DFT results

* HfO2 (hafnium oxide) [Pca21, no. 29], magnesium substituting for hafnium (Mg_Hf), total magnetic moment 1 μB for q = -1 and 0 μB for q = -2: r2SCAN (remark: one charge is never the lowest (negative U); from an extrapolated curve; such barriers missed their lab check, and real ones can be far lower) hole capture barrier Eb (classical, CCD, initial charge state q = -2) 0.05 eV, Marcus activation energy for hole capture by the defect in charge state -2 0.08 eV
* wurtzite aluminum nitride, titanium–hydrogen complex (Ti_Al–H_i), net magnetization 1 μB (q = +1), 0 μB (q = 0), metastable geometry for q = 0: HISS (remark: one charge is never the lowest (negative U); a lower electronic state was found; such barriers missed their lab check, and real ones can be far lower) classical electron-capture energy barrier from the crossing of the configuration-coordinate curves, initial charge +1 0.09 eV, electron capture barrier from Marcus theory (initial charge state +1) 0.07 eV
* wurtzite gallium nitride, aluminum–vacancy complex (Al_Ga–Va_Ga), total magnetic moment 1 μB for q = -2 and 0 μB for q = -3: DD-r2SCAN (remark: such barriers missed their lab check, and real ones can be far lower) classical electron-capture energy barrier from the crossing of the configuration-coordinate curves, initial charge -2 0.09 eV, electron capture barrier from Marcus theory (initial charge state -2) 0.12 eV, Marcus activation energy for hole capture by the defect in charge state -3 1.35 eV
* c-indium oxide, hydrogen–oxygen complex (H_i–O_i), total magnetic moment 1 μB for q = 0 and 0 μB for q = -1: r2SCAN (remark: one charge is never the lowest (negative U); the host also self-traps holes; from an extrapolated curve; such barriers missed their lab check, and real ones can be far lower) hole capture barrier Eb (classical, CCD, initial charge state q = -1) 0.01 eV, Marcus activation energy for hole capture by the defect in charge state -1 0.00 eV
* α-quartz silica, fluorine–vacancy complex (F_O–Va_O), net magnetization 1 μB (q = 0), 0 μB (q = -1), metastable geometry for q = -1: r2SCAN (remark: such barriers missed their lab check, and real ones can be far lower) classical electron-capture energy barrier from the crossing of the configuration-coordinate curves, initial charge 0 0.00 eV, electron capture barrier from Marcus theory (initial charge state 0) 0.00 eV
* beta-gallium oxide, carbon–vacancy complex (C_O–Va_O), first O site 3-coordinate by Ga, mean 1.91 Å, second O site 4-coordinate by Ga, mean 2.01 Å, spin-only moments 0 μB (charge +2) and 1 μB (charge +1), charge +2 in a higher-lying local minimum: HISS (remark: one charge is never the lowest (negative U); such barriers missed their lab check, and real ones can be far lower) classical electron-capture energy barrier from the crossing of the configuration-coordinate curves, initial charge +2 0.96 eV, electron capture barrier from Marcus theory (initial charge state +2) 0.93 eV
* tetragonal strontium titanate, copper substituting for titanium (Cu_Ti), total magnetic moment 1 μB for q = +2 and 0 μB for q = +1: HISS (remark: a lower electronic state was found; the carrier changes its orbital on the way; depends on the cell's size; may include a distortion of the host itself; such barriers missed their lab check, and real ones can be far lower) classical electron-capture energy barrier from the crossing of the configuration-coordinate curves, initial charge +2 0.55 eV, electron capture barrier from Marcus theory (initial charge state +2) 0.64 eV, Marcus activation energy for hole capture by the defect in charge state +1 0.06 eV
* silicon-I, antimony–silicon complex (Sb_Si–Si_i), net magnetization 0 μB (q = +1), 1 μB (q = 0), metastable geometry for q = +1: HISS (remark: it has rearranged away from the named sites; such barriers missed their lab check, and real ones can be far lower) hole capture barrier Eb (classical, CCD, initial charge state q = 0) 0.79 eV, Marcus activation energy for hole capture by the defect in charge state 0 0.38 eV
* 4H-silicon carbide, germanium–vacancy complex (Ge_Si–Va_C), hexagonal (h) Si site and quasicubic (k) C site, spin moment 0 μB (q = 0) and 1 μB (q = -1), metastable at q = -1: r2SCAN (remark: such barriers missed their lab check, and real ones can be far lower) classical electron-capture energy barrier from the crossing of the configuration-coordinate curves, initial charge 0 0.00 eV, electron capture barrier from Marcus theory (initial charge state 0) 0.01 eV, Marcus activation energy for hole capture by the defect in charge state -1 1.40 eV
* ordered Hf0.5Zr0.5O2 [Pc, no. 7], carbon substituting for oxygen (C_O), O site, CN = 2 Hf + 2 Zr, ⟨d⟩ = 2.19 Å, M = 0 μB (q = +2) and 1 μB (q = +1), metastable geometry for q = +2: DD-r2SCAN (remark: one charge is never the lowest (negative U); the host also self-traps holes; such barriers missed their lab check, and real ones can be far lower) hole capture barrier Eb (classical, CCD, initial charge state q = +1) 0.62 eV, Marcus activation energy for hole capture by the defect in charge state +1 0.47 eV
* InGaZnO4 (IGZO) [P2/m, no. 10], tin–zinc complex (Sn_In–Zn_Ga), with an ordered cation distribution, In sublattice site surrounded by 6 O at 2.19 Å on average, net spin moment 1 μB when the charge is +1 and 0 μB when it is 0: DD-r2SCAN (remark: the carrier changes its orbital on the way; such barriers missed their lab check, and real ones can be far lower) classical electron-capture energy barrier from the crossing of the configuration-coordinate curves, initial charge +1 0.65 eV, electron capture barrier from Marcus theory (initial charge state +1) 0.89 eV, Marcus activation energy for hole capture by the defect in charge state 0 0.00 eV
* sinoite (disilicon dinitride oxide), boron substituting for silicon (B_Si), total magnetic moment 2 μB for q = +1 and 1 μB for q = 0: r2SCAN (remark: one charge would lose its carrier to a band; such barriers missed their lab check, and real ones can be far lower) hole capture barrier Eb (classical, CCD, initial charge state q = 0) 0.23 eV